First-principles data

α-aluminum(III) oxide (R-3c), gallium–zinc defect pair (Ga<sub>Al</sub>–Zn<sub>Al</sub>) | PBE0 (remark: some electrons of Ga_Al–Zn_Al(-3) may be the host's own) | charge-state transition level (1−/3−) referenced to the VBM: 8.24 eV
In<sub>2</sub>Se<sub>6</sub>Zn<sub>3</sub> (P3m1) | r²SCAN+rVV10 | electrostatic potential step across the monolayer: 3.40 eV | monolayer thickness between outermost atomic centers: 16.64 Å | single-layer strain on separation from the parent crystal: -0.3 % | d<sub>interlayer</sub> (bulk): 19.25 Å | distance of closest approach between atoms of different layers: 3.53 Å
MgTiN2 (R-3m), (10-14) surface, ending in MgTiN2 over MgTiN2, from the bulk band edges | r2SCAN meta-GGA | electron affinity χ: 3.55 eV
BaCr<sub>2</sub>O<sub>8</sub>Rb<sub>2</sub> (R-3m), neutral rubidium-site vacancy (V<sub>Rb</sub>), Rb-rich growth conditions | r2SCAN meta-GGA | formation enthalpy: 5.78 eV
CrS<sub>3</sub>Sc (R-3), (0001)-oriented surface, terminated by Sc over 3 S | r2SCAN meta-GGA | energy of occupied surface states above the valence band maximum: 0.47 eV | average surface stress (f<sub>xx</sub> + f<sub>yy</sub>)/2 (positive in tension): 1.3 N/m
BaPtSb (P-6m2), (10-10)-oriented surface, terminated by Ba over Sb | r²SCAN+rVV10 | electron work function: 1.94 eV
AgAl<sub>3</sub>As<sub>2</sub>Se<sub>2</sub> (P-4m2), arsenic on the selenium site (As<sub>Se</sub>) | HSE06 hybrid DFT | charge-state transition level (1+/0) referenced to the VBM: 0.13 eV | charge-state transition level (1+/0) under the CBM: 1.93 eV | charge-state transition level (0/1−) referenced to the VBM: 1.05 eV | charge-state transition level (0/1−) under the CBM: 1.01 eV
wurtzite gallium mononitride, iron–vacancy defect pair (Fe<sub>Ga</sub>–V<sub>Ga</sub>) | r2SCAN meta-GGA | binding energy E<sub>b</sub> (> 0 is attractive) for Fe<sub>Ga</sub><sup>×</sup> + V<sub>Ga</sub><sup>•</sup> ⇌ (Fe<sub>Ga</sub>-V<sub>Ga</sub>)<sup>•</sup>: 0.50 eV | binding energy E<sub>b</sub> (> 0 is attractive) for Fe<sub>Ga</sub><sup>×</sup> + V<sub>Ga</sub><sup>×</sup> ⇌ (Fe<sub>Ga</sub>-V<sub>Ga</sub>)<sup>×</sup>: 0.39 eV | binding energy E<sub>b</sub> (> 0 is attractive) for Fe<sub>Ga</sub><sup>×</sup> + V<sub>Ga</sub>′ ⇌ (Fe<sub>Ga</sub>-V<sub>Ga</sub>)′: 0.41 eV | binding energy E<sub>b</sub> (> 0 is attractive) for Fe<sub>Ga</sub><sup>×</sup> + V<sub>Ga</sub>′′ ⇌ (Fe<sub>Ga</sub>-V<sub>Ga</sub>)′′: 0.37 eV | binding energy E<sub>b</sub> (> 0 is attractive) for Fe<sub>Ga</sub><sup>×</sup> + V<sub>Ga</sub>′′′ ⇌ (Fe<sub>Ga</sub>-V<sub>Ga</sub>)′′′: 0.24 eV
AsBiIr<sub>2</sub>Ti<sub>2</sub> (Pm), bismuth-site vacancy (V<sub>Bi</sub>), 1a site at (0.49, 0, 0.01) | r²SCAN with HSE06 band edges | charge-state transition level (2−/3−) referenced to the VBM: 0.92 eV | charge-state transition level (2−/3−) under the CBM: 0.33 eV
ordered MgSe<sub>0.8</sub>S<sub>0.2</sub> (Immm), nitrogen substitutional on sulfur (N<sub>S</sub>) | r²SCAN with HSE06 band edges (remark: further charges may be stable) | emission FWHM at 300 K for electron capture in charge state 0: 0.53 eV
BeCdTe<sub>2</sub> (I-42d), cadmium-site vacancy (V<sub>Cd</sub>) | r²SCAN+rVV10 with HSE06 band edges | charge-state transition level (1−/2−) referenced to the VBM: 0.87 eV | charge-state transition level (1−/2−) under the CBM: 1.86 eV
V3S4 (P63/m), (0001) surface, ending in V3S4 over V3S4 | r2SCAN meta-GGA | average surface stress (f<sub>xx</sub> + f<sub>yy</sub>)/2 (positive in tension): 0.0 N/m